Calculations on a neutral Mg-on-Cu antisite in Mg7CuO8 [P4/mmm] (64-atom cell) with vdW-DF3-opt2 yield a density of states within about 0.4 eV of the Fermi energy of 0.147 states/eV per atom.
Calculations on ordered Cs1.5Rb0.25K0.25AuP [Cm] with HSE06 yield a calculated band gap of 1.37 eV.